DFT results

| crystal | symmetry | system | theory | remark | result |
|---|---|---|---|---|---|
| TlSe | P63/mmc | +0.5% biaxial strain in the (0001) plane | PBE+D3 | - | electronic density of states near the Fermi level (within about 0.2 eV) 0.532 states/eV per atom; mean Fermi speed 5.475 10⁵ m/s |
| TiVS₄ | - | isolated sheet | PBEsol | - | electronic density of states near the Fermi level (within about 0.2 eV) 0.578 states/eV per atom; spin polarization around the Fermi energy 34.03 %; largest on-site spin moment 0.620 μ_B |
| CrFe₂ | #69 | - | PBEsol | not the ground state | electronic density of states near the Fermi level (within about 0.2 eV) 1.005 states/eV per atom; mean Fermi speed 3.369 10⁵ m/s; spin polarization around the Fermi energy 28.00 %; largest on-site spin moment 2.068 μ_B |
| TiOHCl | #25 | -1.6% (001) biaxial strain | PBE | - | electronic density of states near the Fermi level (within about 0.2 eV) 0.372 states/eV per atom; mean Fermi speed 2.422 10⁵ m/s; spin polarization around the Fermi energy 1.99 %; largest on-site spin moment 0.611 μ_B |
| ZnAl | Cm | -1% biaxial strain in the (001) plane | PBEsol | - | electronic density of states near the Fermi level (within about 0.2 eV) 0.320 states/eV per atom |
| YMoSi | P4/nmm | - | PBE | - | electronic density of states near the Fermi level (within about 0.2 eV) 0.769 states/eV per atom |
| Zr4WC5 | R-3m | +2% biaxial strain in the (0001) plane, other dimensions held | LDA (VWN) | - | electronic density of states near the Fermi level (within about 0.2 eV) 0.250 states/eV per atom |
| B32 LiZn | - | - | r2SCAN | - | electronic density of states near the Fermi level (within about 0.2 eV) 0.294 states/eV per atom; mean Fermi speed 10.64 10⁵ m/s |